- Sn5S2Se2Te (space group R3m), (10-10) biaxial strain, ε = +1.2%: r²SCAN energy difference ΔE with respect to the unstrained lattice 1.236 meV atom⁻¹, mean biaxial stress (tension positive) 0.550 GPa